formula; symmetry; theory; remark; E_form [eV atom⁻¹]; lab value
Fe2 O5 Zr1; Cmcm; PBE+U; -; -2.49; -
Nb1 O6 Zr2; P-3m1; GGA-PBE; -; -3.01; -
Fe1 Mn1 Si1; P63/mmc; GGA-PBE; doubtful: it includes the strain energy of another functional's geometry; -0.29; -
Cs4CdCo3F12; C2; PBE+U; -; -2.67; -
As1 Ga3 P2; Imm2; GGA-PBEsol; doubtful: it includes the strain energy of another functional's geometry; -0.37; -
O8 P2 Zn3; C2/c; vdW-DF2; doubtful: it includes the strain energy of another functional's geometry; -1.96; O8 P2 Zn3 (phase not stated): formation enthalpy = -2892 kJ/mol, or -2.306 eV/atom (298 K)
CeIrSi3; I4mm; GGA-PBEsol; doubtful: it includes the strain energy of another functional's geometry; -0.87; -
Ca1 Cr4 O7; C2/c; PBE+U; -; -2.23; -
O4 Ti1 V1; Imm2; r²SCAN; doubtful: it includes the strain energy of another functional's geometry; -2.94; -
Ag6 Si1 Zn1; Pmm2; r²SCAN; -; 0.09; -
MgSb2; P21/m; LDA; -; -0.11; -
Co1 Cs1 F4 Li1; P4/mmm; rVV10; not the ground state; -2.37; -
Co2 Ge1 Pd2 Si3; Pm; PET-OMat-S (machine-learned potential); -; -0.48; -
Ca3VSe4; Pm-3m; r²SCAN; -; -1.91; -
Ni2 Si1; P-62m; PET-OMat-S (machine-learned potential); -; -0.54; Ni2 Si1 (anti-PbCl2 type, low-temperature form, Pnma): formation enthalpy = -132 kJ/mol (298 K)
Ba3 O9 Sn2 Zr1; P4/mmm; r²SCAN; doubtful: it includes the strain energy of another functional's geometry; -2.85; -
C1 Mo1; P3m1; GGA-PBE; doubtful: it includes the strain energy of another functional's geometry; 0.17; C1 Mo1 (phase not stated): formation enthalpy = -2 kcal/mol (298 K)
Ge2 Ru1; Cmce; MACE-MPA-0 (machine-learned potential); -; -0.14; -
ZnSnO3; P2/c; GGA-PBEsol; doubtful: it includes the strain energy of another functional's geometry; -1.49; -
Cu1 H2 Li1; I-42d; r2SCAN+D3(BJ); doubtful: it includes the strain energy of another functional's geometry; -0.23; -
Al5BSb6; P3m1; r²SCAN; -; -0.04; -
Si5 Sn3; Pm; SevenNet-l3i5 (machine-learned potential); -; 0.16; -
Ag1 Cl6 K2 Lu1; Fm-3m; LDA; -; -1.92; -
C2 In2 Mn3 Re3; Pmmm; GGA-PBEsol; not the ground state; 0.20; -